Computed values

4H-silicon carbide(10-10) surface (No. 186), 8.0 Å film, hydrogen-capped
functional: PBEsol
valence band maximum below the vacuum level: 5.00 eV

monoclinic ZrSnS2Se2 (No. 6), 2D sheet, 1 layer
functional: rev-vdW-DF2
D(E) averaged from about 0.2 eV below to about 0.2 eV above EF: 0.185 states/eV per atom

trigonal TaMo3S5Se3 (No. 156), In atom occupying a Mo lattice site (InMo) (next to 6 S), 11.1% In
functional: PBEsol
total spin moment ms of the cell: 0.000 μ_B
maximum local spin moment: 0.000 μ_B

orthorhombic FeTeSe(100) surface (No. 31), 7.4 Å film
functional: PBEsol
remark: doubtful
mean nearest-neighbour distance: 2.302 Å
film thickness (nucleus to nucleus): 5.786 Å
minimum nearest-neighbour distance: 2.213 Å

Ba2CuO2Se (P4/mmm), Cl substituting for O, 1 in 8
functional: WC
remark: doubtful
D(E) averaged from about 0.4 eV below to about 0.4 eV above EF: 0.176 states/eV per atom

NbMoSe4 (Cm), neutral Nb-on-Mo antisite, 36-atom cell
functional: PBE+D3(BJ)
remark: doubtful
D(E) averaged from about 0.4 eV below to about 0.4 eV above EF: 0.496 states/eV per atom

tetragonal Ta2NbC2Si (No. 107)
functional: PET-OMat-S (machine-learned potential)
enthalpy of formation: -0.32 eV atom⁻¹

monoclinic SrCa5(100) surface (No. 12), 13.0 Å film
functional: r2SCAN
remark: doubtful: it includes the strain energy of another functional's geometry
surface formation energy: 0.48 J/m^2

WC-type niobium nitride (No. 187), neutral B at an interstitial site (B_i), 36-atom cell
functional: rev-vdW-DF2
remark: doubtful
D(E) averaged from about 0.4 eV below to about 0.4 eV above EF: 0.193 states/eV per atom

tetragonal RuPd2NiGe2(100) surface (No. 129), 3.6 Å film
functional: PBEsol
mean nearest-neighbour distance: 2.448 Å
film thickness (nucleus to nucleus): 2.297 Å
minimum nearest-neighbour distance: 2.373 Å

monoclinic Al2Ga2AsPSb2 (No. 6), neutral Sb monovacancy (VSb) (site 2 of 2), 32-atom cell, from the pure elements
functional: MACE-MPA-0 (machine-learned potential)
formation enthalpy: 1.82 eV

orthorhombic Cd2ZnTe3(100) surface (No. 44), 8.9 Å film
functional: HSE06@PBE
valence band maximum below the vacuum level: 5.71 eV

trigonal Mo2SSe2Te (No. 156), Sb atom occupying a Te lattice site (SbTe), 1 in 4
functional: PBE+D3(BJ)
energy of substitution: 0.87 eV

orthorhombic Ga3InN4 (No. 26)
functional: PET-OMAD-S+D3(BJ) (machine-learned potential)
cell volume per atom: 12.1 Å³/atom

monoclinic Fe2SbAsS2 (No. 7)
functional: LDA
calculated Eg^dir: 0.727 eV

cubic Co3Ru (No. 221)
functional: WC
remark: doubtful: it includes the strain energy of another functional's geometry
mixing energy relative to Co and Ru in the Fm-3m structure: 105.2 meV per atom